DFT results

gas-phase protolysis Ni(CH2CHCH2)2 + CH3C(O)OH → Ni(CH2CHCH2)(CH3C(O)O) + CH3CHCH2 / ωB97X-D3(BJ) / distance between the newly bonded Ni and O atoms in the first product 1.96 angstrom / Mayer bond order of the new Ni-O bond in the first product 1.03 / Hirshfeld charge q(Ni) in the first product 0.18 e / newly formed H–C bond distance in product 2 1.10 angstrom / BO_Mayer(H–C) of the new bond in product 2 0.96